[PBE] MnCoFe4O8 (space group F-43m) (remark: doubtful: it includes the strain energy of another functional's geometry): mixing energy relative to CoFe2O4 and MnFe2O4 in the Fd-3m structure = 2.504 meV/atom